Computed values

Pd3CuGe2 (Ibam, orthorhombic)
functional: r2SCAN meta-GGA
magnitude of the Ge quadrupole coupling constant: 26.6 MHz
highest Ge NQR frequency: 4.21 MHz

Ni2Pt6Ga (C2/m, monoclinic)
functional: r2SCAN meta-GGA
magnitude of the Ga quadrupole coupling constant: 21.7 MHz
highest Ga NQR frequency: 11.5 MHz

TlCaScCl6 (P-31c, trigonal)
functional: r2SCAN+rVV10
magnitude of the Cl quadrupole coupling constant: 9.18 MHz
highest Cl NQR frequency: 5.07 MHz

TlSrLaBr6 (P-31c, trigonal)
functional: r2SCAN+rVV10
magnitude of the Br quadrupole coupling constant: 52.1 MHz
highest Br NQR frequency: 27.4 MHz

CsMo2O2(PO4)(P2O7) (P2/c)
functional: r2SCAN+U
magnitude of the Mo quadrupole coupling constant: 2.17 MHz
highest Mo NQR frequency: 0.618 MHz

Gd4O4(BO3)Cl (P21/c)
functional: r2SCAN meta-GGA
magnitude of the Cl quadrupole coupling constant: 5.87 MHz
highest Cl NQR frequency: 2.95 MHz

Ba2Pt4Ge3Sb (P-4m2, tetragonal)
functional: r2SCAN meta-GGA
magnitude of the Sb quadrupole coupling constant: 240 MHz
highest Sb NQR frequency: 72.0 MHz

ordered MgIn0.5Ga1.5 (C2/c, monoclinic)
functional: r2SCAN meta-GGA
magnitude of the In quadrupole coupling constant: 40.3 MHz
highest In NQR frequency: 6.65 MHz

Sc6ZnSb2 (P-62m, hexagonal)
functional: r2SCAN meta-GGA
magnitude of the Sb quadrupole coupling constant: 16.0 MHz
highest Sb NQR frequency: 4.81 MHz

Ca2Pt4CuAl3 (P-4m2, tetragonal)
functional: r2SCAN meta-GGA
magnitude of the Cu quadrupole coupling constant: 0.929 MHz
highest Cu NQR frequency: 0.464 MHz

Ca3Mn(SO4)2(OH)6·3H2O (P63/mmc)
functional: r2SCAN+U
magnitude of the Mn quadrupole coupling constant: 1.27 MHz
highest Mn NQR frequency: 0.380 MHz
electric field gradient (EFG) Vzz at sulfur nuclei: 0.025 ×10²¹ V/m²
quadrupole asymmetry parameter for sulfur: 0.00
magnitude of the S quadrupole coupling constant: 0.042 MHz
highest S NQR frequency: 0.021 MHz

Mg2Pt3Ge (P63/mmc, hexagonal)
functional: r2SCAN meta-GGA
magnitude of the Ge quadrupole coupling constant: 39.8 MHz
highest Ge NQR frequency: 6.63 MHz

EuAl2 (Fd-3m)
functional: r2SCAN meta-GGA
magnitude of the Al quadrupole coupling constant: 3.69 MHz
highest Al NQR frequency: 1.11 MHz

Hf6BAs2 (P-62m, hexagonal)
functional: r2SCAN meta-GGA
magnitude of the As quadrupole coupling constant: 13.2 MHz
highest As NQR frequency: 6.59 MHz

TaNbB3 (Cmcm, orthorhombic)
functional: r2SCAN meta-GGA
magnitude of the Nb quadrupole coupling constant: 35.0 MHz
highest Nb NQR frequency: 5.79 MHz

Bi2PaMoO8 (Cmmm, orthorhombic)
functional: r2SCAN meta-GGA
magnitude of the Mo quadrupole coupling constant: 11.0 MHz
highest Mo NQR frequency: 3.26 MHz

La2ScCrSe6 (P21/c)
functional: r2SCAN meta-GGA
magnitude of the Sc quadrupole coupling constant: 7.43 MHz
highest Sc NQR frequency: 1.55 MHz
electric field gradient (EFG) Vzz at chromium nuclei: 2.02 ×10²¹ V/m²
quadrupole asymmetry parameter for chromium: 0.11
magnitude of the Cr quadrupole coupling constant: 7.33 MHz
highest Cr NQR frequency: 3.67 MHz

SrGa2GeO6 (C2/c, monoclinic)
functional: r2SCAN meta-GGA
magnitude of the Ga quadrupole coupling constant: 36.3 MHz
highest Ga NQR frequency: 20.0 MHz
electric field gradient (EFG) Vzz at germanium nuclei: 3.44 ×10²¹ V/m²
quadrupole asymmetry parameter for germanium: 0.68
magnitude of the Ge quadrupole coupling constant: 16.3 MHz
highest Ge NQR frequency: 2.62 MHz

Pd2Bi3 (R-3c)
functional: r2SCAN+rVV10
magnitude of the Bi quadrupole coupling constant: 318 MHz
highest Bi NQR frequency: 51.7 MHz

TiMn6Sn6 (P6/mmm, hexagonal)
functional: r2SCAN meta-GGA
magnitude of the Mn quadrupole coupling constant: 31.6 MHz
highest Mn NQR frequency: 9.26 MHz

SrCo2(AsO4)2 (R-3, rhombohedral)
functional: r2SCAN+U
magnitude of the Co quadrupole coupling constant: 107 MHz
highest Co NQR frequency: 22.9 MHz
electric field gradient (EFG) Vzz at arsenic nuclei: -7.72 ×10²¹ V/m²
quadrupole asymmetry parameter for arsenic: 0.00
magnitude of the As quadrupole coupling constant: 58.0 MHz
highest As NQR frequency: 29.0 MHz

Ti4Bi2N (I4/mmm, tetragonal)
functional: r2SCAN meta-GGA
magnitude of the N quadrupole coupling constant: 0.985 MHz
highest N NQR frequency: 0.739 MHz

Li2ZrGeSe4 (P2/m, monoclinic)
functional: r2SCAN meta-GGA
magnitude of the Ge quadrupole coupling constant: 8.47 MHz
highest Ge NQR frequency: 1.41 MHz

La2Pd4Ga3Bi (P-4m2, tetragonal)
functional: r2SCAN meta-GGA
magnitude of the Bi quadrupole coupling constant: 390 MHz
highest Bi NQR frequency: 65.0 MHz

ScRu2Al10 (Cmcm, orthorhombic)
functional: r2SCAN meta-GGA
magnitude of the Ru quadrupole coupling constant: 18.3 MHz
highest Ru NQR frequency: 5.27 MHz

BaPdS2 (Cmcm, orthorhombic)
functional: r2SCAN+rVV10
magnitude of the S quadrupole coupling constant: 21.3 MHz
highest S NQR frequency: 10.7 MHz

MgPtIn (P-62m, hexagonal)
functional: r2SCAN meta-GGA
magnitude of the In quadrupole coupling constant: 137 MHz
highest In NQR frequency: 21.2 MHz

BaAcAlS4 (P21/m)
functional: r2SCAN+rVV10
magnitude of the Al quadrupole coupling constant: 2.18 MHz
highest Al NQR frequency: 0.643 MHz
electric field gradient (EFG) Vzz at actinium nuclei: -20.3 ×10²¹ V/m²
quadrupole asymmetry parameter for actinium: 0.83

V2NiGa (P4/mmm)
functional: r2SCAN meta-GGA
magnitude of the Ni quadrupole coupling constant: 13.6 MHz
highest Ni NQR frequency: 6.78 MHz
electric field gradient (EFG) Vzz at gallium nuclei: -5.66 ×10²¹ V/m²
quadrupole asymmetry parameter for gallium: 0.00
magnitude of the Ga quadrupole coupling constant: 23.4 MHz
highest Ga NQR frequency: 11.7 MHz

KCaH3 (Pnma)
functional: r2SCAN meta-GGA
magnitude of the Ca quadrupole coupling constant: 0.136 MHz
highest Ca NQR frequency: 0.028 MHz

SrGaSi (P-6m2, hexagonal)
functional: r2SCAN meta-GGA
magnitude of the Ga quadrupole coupling constant: 2.76 MHz
highest Ga NQR frequency: 1.38 MHz
electric field gradient (EFG) Vzz at silicon nuclei: -1.52 ×10²¹ V/m²
quadrupole asymmetry parameter for silicon: 0.00

Sc2NbRu5B2 (P4/mbm)
functional: r2SCAN meta-GGA
magnitude of the Nb quadrupole coupling constant: 33.4 MHz
highest Nb NQR frequency: 5.57 MHz
electric field gradient (EFG) Vzz at boron nuclei: 0.05 ×10²¹ V/m²
quadrupole asymmetry parameter for boron: 0.79
magnitude of the B quadrupole coupling constant: 0.048 MHz
highest B NQR frequency: 0.026 MHz